[BKS (force field)] alpha-PbO2-type silicon(IV) oxide, under 8 GPa: enthalpy relative to the Pa-3 phase = -375.5 meV/atom